Simulation summary

When vanadium trifluoride oxide in Pc (at 300 kelvin) is calculated with r²SCAN+rVV10, the median speed of heat-carrying phonons along the lowest-κ direction is 1.6 km s⁻¹ and the τ$_{median}$ of heat carriers along the axis of smallest κ is 2.7 ps.
When Mg$_2$Co$_3$O$_8$ in P6$_3$mc (at 600 kelvin) is calculated with r²SCAN+U, the median v$_g$ of heat-carrying phonons along the κ$_{max}$ direction is 3.6 km s⁻¹ and the median heat-carrier lifetime in the most thermally conductive direction is 5.9 ps.
When magnesium manganese orthosilicate olivine (at 300 kelvin) is calculated with r²SCAN+U, the median speed of heat-carrying phonons along the lowest-κ direction is 2.4 km s⁻¹ and the τ$_{median}$ of heat carriers along the axis of smallest κ is 8.3 ps.
We ran r²SCAN+U on AgCoO2 in P63/mmc (at 600 K) and found that its median v$_g$ of heat-carrying phonons along the κ$_{max}$ direction is 3.7 km s⁻¹ and its median heat-carrier lifetime in the most thermally conductive direction is 7.0 ps.
We ran r²SCAN+U on BaMnTeO6 in P312 (at 600 K) and found that its median speed of heat-carrying phonons along the lowest-κ direction is 1.9 km s⁻¹ and its τ$_{median}$ of heat carriers along the axis of smallest κ is 7.0 ps.
When Sm$_2$(CN$_2$)$_3$ in C2/m (at 600 kelvin) is calculated with r2SCAN, the median speed of heat-carrying phonons along the lowest-κ direction is 2.0 km s⁻¹ and the τ$_{median}$ of heat carriers along the axis of smallest κ is 5.8 ps.
We ran r2SCAN on uranium nitride chloride in P4/nmm (at 300 kelvin) and found that its median v$_g$ of heat-carrying phonons along the κ$_{max}$ direction is 2.2 km s⁻¹ and its median heat-carrier lifetime in the most thermally conductive direction is 5.2 ps.
We ran r²SCAN+rVV10 on Ba$_2$MnZrSe$_5$ in Cmc2$_1$ (at 600 kelvin) and found that its median v$_g$ of heat-carrying phonons along the κ$_{max}$ direction is 1.4 km s⁻¹ and its median heat-carrier lifetime in the most thermally conductive direction is 3.6 ps.